crystal  symmetry  system  theory  remark  result
cubic diamond (carbon)  -  Co<sub>C</sub> center, charge -1, spin 1, about C3v symmetry, nucleus: C with 4 C at 1.52 to 1.55 Å, 3.91 Å from the atom with the most spin, mean of 6 alike  HSE06 hybrid DFT  -  ¹³C isotropic hyperfine parameter a<sub>iso</sub> 11.5 MHz; ¹³C anisotropic hyperfine parameter b (A∥ = a + 2b) 1.20 MHz; integrated spin magnetization in the atom's Voronoi volume 0.018 electrons; N<sub>s</sub>↑ − N<sub>s</sub>↓ in the atom's PAW sphere 0.003 electrons; net p-electron spin within the atom's projector augmented-wave sphere 0.010 electrons
4H-carborundum  -  pair made of vanadium at the Si position and a vacancy on the C sublattice, 4H polytype, charge +2, spin 1/2, on the hexagonal site of C and the quasi-cubic site of Si, about Cs symmetry, nucleus: C with 3 Si at 1.89 to 1.90 Å and 1 V at 2.06 Å, 2.06 Å from the atom with the most spin  DD-PBE0 on HSE06 geometries  -  ¹³C isotropic hyperfine parameter a<sub>iso</sub> -20.1 MHz; ¹³C anisotropic hyperfine parameter b (A∥ = a + 2b) 1.41 MHz; integrated spin magnetization in the atom's Voronoi volume -0.008 electrons
m-hafnium(IV) oxide  -  C<sub>O</sub>-S<sub>O</sub>, charge +1, spin 1/2, on the O site with 3 Hf at a mean 2.08 Å and the O site with 3 Hf at a mean 2.08 Å, about C1 symmetry, nucleus: C with 1 S at 1.72 Å and 3 Hf at 2.20 to 2.37 Å, part of the defect and with the most spin  r2SCAN on HSE06 geometries  in a test radical the isotropic part was over 25% off the all-electron value  ¹³C isotropic hyperfine parameter a<sub>iso</sub> 107 MHz; ¹³C anisotropic hyperfine parameter b (A∥ = a + 2b) 59.2 MHz
wurtzite aluminium nitride  -  C<sub>N</sub>-O<sub>N</sub>, charge +1, spin 1/2, about C1 symmetry, nucleus: C with 4 Al at 1.91 to 2.04 Å, part of the defect and with the most spin  DD-PBE0 on HSE06 geometries  -  ¹³C isotropic hyperfine parameter a<sub>iso</sub> 18.6 MHz; ¹³C anisotropic hyperfine parameter b (A∥ = a + 2b) 55.0 MHz; integrated spin magnetization in the atom's Voronoi volume 0.610 electrons
α-quartz silicon(IV) oxide  -  C<sub>Si</sub>-S<sub>O</sub>, charge +1, spin 1/2, about C1 symmetry, nucleus: C with 3 O at 1.28 Å, part of the defect, 2.71 Å from the atom with the most spin  HSE06 hybrid DFT  -  ¹³C isotropic hyperfine parameter a<sub>iso</sub> 0.06 MHz; ¹³C anisotropic hyperfine parameter b (A∥ = a + 2b) 0.61 MHz; integrated spin magnetization in the atom's Voronoi volume -0.002 electrons
boron nitride  F-43m  C<sub>N</sub>-H<sub>i</sub>, charge -1, spin 1/2, about Cs symmetry, nucleus: C with 4 B at 1.52 to 1.56 Å, part of the defect, 1.52 Å from the atom with the most spin  PBEsol on HSE06 geometries  this charge is never the stable one  ¹³C isotropic hyperfine parameter a<sub>iso</sub> -6.81 MHz; ¹³C anisotropic hyperfine parameter b (A∥ = a + 2b) 2.63 MHz; integrated spin magnetization in the atom's Voronoi volume 0.018 electrons
zinc-blende InP  F-43m  C on P's site next to C on P's site, charge +1, spin 1/2, about Cs symmetry, nucleus: C with 1 C at 1.26 Å and 1 In at 2.35 Å, part of the defect, 4.14 Å from the atom with the most spin  DD-PBE0 on HSE06 geometries  this charge is never the stable one  ¹³C isotropic hyperfine parameter a<sub>iso</sub> -3.37 MHz; ¹³C anisotropic hyperfine parameter b (A∥ = a + 2b) 0.11 MHz; integrated spin magnetization in the atom's Voronoi volume 0.000 electrons